According to HSE06+SOC, positive charge carriers (holes) in Sr₇SnB₆O₁₈ in R3̄ (remark: The holes are so heavy that they may hop rather than move in bands, which the calculation assumes) has a thermopower S with 1e+18 carriers/cm³ at 600 K of 838 μV/K, a thermopower S with 1e+19 carriers/cm³ at 600 K of 640 μV/K, a thermopower S with 1e+20 carriers/cm³ at 600 K of 442 μV/K and a thermopower S with 1e+21 carriers/cm³ at 600 K of 244 μV/K. At the HSE06+SOC level, electron carriers in NbAgRb₂S₄ in Fddd shows a thermopower S with 1e+18 carriers/cm³ at 600 K of -760 μV/K, a thermopower S with 1e+19 carriers/cm³ at 600 K of -561 μV/K, a thermopower S with 1e+20 carriers/cm³ at 600 K of -363 μV/K and a thermopower S with 1e+21 carriers/cm³ at 600 K of -162 μV/K. According to HSE06+SOC, electrons in TaN in I41md has a thermopower S with 1e+18 carriers/cm³ at 600 K of -624 μV/K, a thermopower S with 1e+19 carriers/cm³ at 600 K of -430 μV/K, a thermopower S with 1e+20 carriers/cm³ at 600 K of -242 μV/K and a thermopower S with 1e+21 carriers/cm³ at 600 K of -115 μV/K. At the HSE06+SOC level, electron carriers in Ga₂ZnTeSe₃ in P1 shows a thermopower S with 1e+18 carriers/cm³ at 600 K of -407 μV/K, a thermopower S with 1e+19 carriers/cm³ at 600 K of -227 μV/K and a thermopower S with 1e+20 carriers/cm³ at 600 K of -102 μV/K. At the r2SCAN+SOC level, electrons in chalcopyrite AgInSe2 in I-42d (remark: The undoped crystal's own electrons and holes change the coefficient by 10 μV/K or more up to 10¹⁸ per cm³ at 600 K and up to 10¹⁸ at 900 K, and the second set's often at heavier doping and lower temperature too. Those values hang on the gap, and on giving electrons and holes the same relaxation time. r2SCAN usually makes a gap too narrow. HSE06 gives these bands a gap of 0.90 eV) shows a thermopower S with 1e+18 carriers/cm³ at 600 K of -246 μV/K and a thermopower S with 1e+19 carriers/cm³ at 600 K of -107 μV/K. At the HSE06+SOC level, positive charge carriers (holes) in silver metatitanate in C2/c shows a thermopower S with 1e+18 carriers/cm³ at 600 K of 757 μV/K, a thermopower S with 1e+19 carriers/cm³ at 600 K of 559 μV/K, a thermopower S with 1e+20 carriers/cm³ at 600 K of 361 μV/K and a thermopower S with 1e+21 carriers/cm³ at 600 K of 173 μV/K. According to HSE06+SOC, positive charge carriers (holes) in Sr₃O₅C in I4/mcm has a thermopower S with 1e+18 carriers/cm³ at 600 K of 711 μV/K, a thermopower S with 1e+19 carriers/cm³ at 600 K of 513 μV/K, a thermopower S with 1e+20 carriers/cm³ at 600 K of 322 μV/K and a thermopower S with 1e+21 carriers/cm³ at 600 K of 167 μV/K. At the HSE06+SOC level, electrons in CuSCN in P63mc shows a thermopower S with 1e+18 carriers/cm³ at 600 K of -717 μV/K, a thermopower S with 1e+19 carriers/cm³ at 600 K of -519 μV/K, a thermopower S with 1e+20 carriers/cm³ at 600 K of -322 μV/K and a thermopower S with 1e+21 carriers/cm³ at 600 K of -136 μV/K.